We ran RPA@r²SCAN on CoN (cobalt mononitride) (space group F-43m) and found that its enthalpy of formation is 0.3 eV per atom.
We ran MACE-MPA-0 (machine-learned potential) on Ti3N2O (space group C2/m) and found that its enthalpy of formation is -2.1 eV per atom.
We ran DFT (r2SCAN) on Bi2AlSe4 (space group R-3m) (remark: doubtful: it includes the strain energy of another functional's geometry) and found that its enthalpy of formation is -0.4 eV per atom.
When C24H20ClNO2S2 (space group P-1) is calculated with rev-vdW-DF2 (remark: doubtful: it includes the strain energy of another functional's geometry), the enthalpy of formation is -0.1 eV per atom.